First-principles data

compound & case & theory & remark & result \\
\hline
non-crystalline Ga-Zn oxide of metal composition Ga:Zn = 5:1 & Ga atom (bonded to 4 O; 3.06 Å from the defect) at interstitial H (charge +1; as a hydroxyl; nearest metals Ga at 2.4 Å, Ga at 2.5 Å, Ga at 2.9 Å, Ga at 3.1 Å and Zn at 3.3 Å) & LAK on r²SCAN geometries & such values missed their lab check; a learned potential made the glass & quadrupole coupling C_Q of ⁷¹Ga 9.1 MHz \\
non-crystalline In-Ga oxide of metal composition In:Ga = 1:2 & Ga atom (bonded to 4 O at 1.82 to 1.87 Å), quenched sample no. 8, free of defects & r²SCAN with semicore states & such values missed their lab check; a learned potential made the glass; the sign means little, as η is near 1 & quadrupole coupling C_Q of ⁷¹Ga -10.0 MHz \\
amorphous In-Ga-Zn-O (In:Ga:Zn = 1:4:1) & Ga atom (bonded to 4 O; 2.83 Å from the defect) at an O vacancy (charge +2; the missing O was bonded to 1 In, 2 Ga and 1 Zn; nearest metals In at 2.4 Å, Ga at 2.5 Å, Zn at 2.7 Å, Ga at 2.8 Å and Zn at 3.2 Å) & DFT (r2SCAN) & such values missed their lab check; a learned potential made the glass; includes a lasting rearrangement of the glass & quadrupole coupling C_Q of ⁷¹Ga 15.9 MHz; field-gradient asymmetry η 0.61 \\
amorphous In-Ga oxide (In:Ga = 1:5) & Ga atom (bonded to 4 O; 2.57 Å from the defect) at interstitial H (charge -1; as a hydroxyl; nearest metals Ga at 2.6 Å, In at 2.7 Å, Ga at 2.8 Å, Ga at 2.9 Å and Ga at 3.2 Å) & HSE06 on r²SCAN geometries & such values missed their lab check; a learned potential made the glass; metals trap two of the electrons, and in HSE06 such forms are almost never as stable as charge +1; includes a lasting rearrangement of the glass & quadrupole coupling C_Q of ⁷¹Ga -13.4 MHz \\